Calculated properties

Within HSE06-D3(BJ) on r²SCAN+rVV10 geometries, isolated HF molecule on an unsupported h-BN monolayer containing a 13-atom pore (three rings around one B) with one H on each of the 9 rim atoms (remark: r2SCAN+rVV10 missed its lab check on the few such cases measured; partly strain, at r2SCAN+rVV10's lattice constant; only a gas that has settled in a well meets a barrier) is found to have an energy at the translocation transition state relative to the isolated gas species and membrane of -0.106 eV.

Within rev-vdW-DF2 on r²SCAN+rVV10 geometries, one HF molecule on free-standing monolayer 1H-MoS2 with a hole of one ring (three Mo and three S columns) (remark: r2SCAN+rVV10 missed its lab check on the few such cases measured; the empty sheet may be in a higher spin state; one such state, which may not be the lowest) is found to have an energy of the dissociatively chemisorbed state relative to the isolated molecule and sheet of -2.07 eV.